Task: estimate the PBEsol ΔSCF on r2SCAN+rVV10 geometries result for a surface Ti atom (bonded to 5 O, and to As of the adsorbate; 0.8 Å below the adsorbate-free surface's top heavy atom) beside intact adsorbed AsH3 on clean anatase TiO₂(101) surface (θ = 0.86 nm⁻²) (remark: its lab check passed, but had no case like this; its calibration, in a metal, may not carry over; less sure for a transition metal in a compound).
Answer: BE(Ti 2p3/2) relative to E_vac of the surface prior to adsorption (single-line experimental calibration) 462.88 eV